First-principles data

Compound  System  Theory  Remark  Surface energy (mean of both faces, relative to the crystal and free NH3 and H2O at 0 K) [J/m2]  Energy relative to the bulk monoclinic (P21/c) phase and free NH3 and H2O at 0 K [meV per cation]  Energy of the crystal that it was cut from relative to the bulk monoclinic (P21/c) phase [meV per cation]  Energy change from the bare film (per O replaced by NH, taking up NH3 and giving off H2O, negative if favorable) [eV]
substrate-free ZrO2 film 5 cation layers thick, cut parallel to the (101) plane of the tetragonal P42/nmc crystal  indexed on a 3.6 × 3.6 × 5.2 Å cell, with 4 × (O replaced by NH) on each face per 45 Å² cell  r2SCAN+rVV10  not checked against measurements  3.1  935.3  60.9  1.149